Simulation summary

| Formula | Space group | Theory | Remark | Formation energy [eV/atom] |
|---|---|---|---|---|
| In₅S₃Sb₃ | Pmm2 | vdW-DF-cx | doubtful: it includes the strain energy of another functional's geometry | -0.22 |
| Br₂ClHK₄ | P2/m | PBEsol+D3 | - | -1.56 |
| Hf₂InN | R-3m | DFT (r2SCAN) | - | -1.09 |
| WB2 | R-3m | MACE-MPA-0 (machine-learned potential) | - | -0.36 |
| S₂Sb₂SnTe₂ | R3m | DFT-LDA | - | -0.27 |
| Sn₂Te₅Zn₃ | I-4m2 | MACE-MPA-0 (machine-learned potential) | - | -0.27 |
| CaMg₂Se₃Te₃Y₃ | Cm | DFT-LDA | doubtful: it includes the strain energy of another functional's geometry | -1.42 |
| Sb₂Sc₃Se | P-3m1 | PET-OMat-S (machine-learned potential) | - | -1.15 |
| ordered Hf₀.₅Ti₁.₅Ga | P-3m1 | DFT-LDA | doubtful: it includes the strain energy of another functional's geometry | -0.45 |
| InGa3As4 | Pmm2 | PET-OMat-S (machine-learned potential) | - | -0.30 |
| AlMo₂Rh | Pmmm | DFT (r2SCAN) | - | -0.26 |
| CaNNiP | P4/nmm | revTPSS | - | -0.98 |
| SeTe₂Zn₃ | I-4m2 | PBEsol+D3 | - | -0.44 |
| Sr4ZnS5 | I4/mmm | SevenNet-l3i5+D3(BJ) (machine-learned potential) | - | -1.88 |
| O₆Sc₃V | R3 | DFT (PBEsol) | - | -3.24 |
| InN₆Sc₂Y₃ | P2/m | DFT-LDA | doubtful: it includes the strain energy of another functional's geometry | -1.81 |